{"formula": "Ti₂VGe₆ (titanium vanadium germanide)", "sg": "C222", "xc": "HSE", "density of states within about 0.2 eV of the Fermi level [states/eV per atom]": 0.294}
{"formula": "In₂Ga₆P₇As", "sg": "R3m", "case": "Cd-on-Ga substitution (site 6 of 6), 1 in every 18 substituted", "xc": "MACE-MPA-0 (machine-learned potential)", "substitution energy [eV]": 0.57}
{"formula": "Nb₂MoCN₂", "sg": "P3m1", "case": "neutral vacancy on the C sublattice, 24-atom supercell, elemental reference states", "xc": "r²SCAN", "defect formation energy [eV]": 2.99}
{"formula": "Hf₂NiGeSi", "case": "(010) film, thickness ≈ 8 Å, indices referred to the ordered cell, V substituted for the outermost Ge", "xc": "r²SCAN", "work function [eV]": 4.15}
{"formula": "Ta₆Cr₅Mn intermetallic", "sg": "Immm", "case": "(001) face, 13.0 Å thin film", "xc": "GGA-PBEsol", "calculated band gap [eV]": 0.00}
{"formula": "ordered FeGa₀.₂₅Al₀.₇₅", "sg": "Pmmm", "xc": "LDA", "density of states within about 0.4 eV of the Fermi level [states/eV per atom]": 1.134, "spin polarisation near the Fermi level [%]": -53.81, "largest spin moment on one atom [μB]": 0.905}
{"formula": "CdSnO₂ (cadmium tin oxide)", "sg": "P2₁/m", "case": "(110) face, 8.3 Å thin film", "xc": "r²SCAN", "mean distance to the nearest neighbour [Å]": 2.099, "distance between the film's outermost nuclei [Å]": 7.090, "shortest distance between two atoms [Å]": 2.038}
{"formula": "layered perovskite strontium orthotitanate", "case": "Ru-on-Ti substitution, 1 in every 5 substituted", "xc": "LDA", "net spin moment of the cell [μB]": 2, "largest spin moment on one atom [μB]": 1.298}
{"formula": "TaAu₅ intermetallic", "sg": "C2/m", "case": "(100) face, 6.0 Å thin film", "xc": "GGA-PBEsol", "surface energy [J/m²]": 1.16}
{"formula": "V₄Rh intermetallic", "sg": "C2/m", "xc": "r2SCAN-L", "remark": "doubtful: it includes the strain energy of another functional's geometry", "energy of formation [eV per atom]": -0.21}
{"formula": "ilmenite-type CuVO3", "sg": "R-3", "xc": "HSE", "mean electron mass [electron masses]": 1.92}
{"formula": "RuCo₄Ni₃ intermetallic", "sg": "Pmm2", "xc": "r²SCAN", "net moment [μB per atom]": 1.30}